Computed values

PBEsol on HSE06 geometries gives an O vacancy with added H (charge +3; 1.2 Å into the amorphous In3GaZn2O8 from the interface; nearest its centre are H at 0.0 Å, O at 1.0 Å and O at 1.9 Å) in a stack of amorphous Al2O3 on amorphous In3GaZn2O8 (remark: atoms' shifts narrowly missed their lab check; one small model of the interface; includes a wider rearrangement of the stack; atoms move off their sites; the passivant doesn't stay bonded at the defect) a defect-induced initial-state ΔEB(Al 2p) for one atom at a distance of 3.6 Å from the defect center of 0.29 eV, a defect-induced initial-state ΔEB(Zn 2p) for one atom at a distance of 3.7 Å from the defect center of 0.56 eV, a defect-induced O 1s core-level binding energy shift (initial-state approximation, single atom at 3.8 Å from the defect centre, lower-valued of 2 groups there) of 0.31 eV and a defect-induced initial-state O 1s binding-energy shift for one atom 3.8 Å from the defect center (higher-valued of 2 site types at that distance) of 1.08 eV.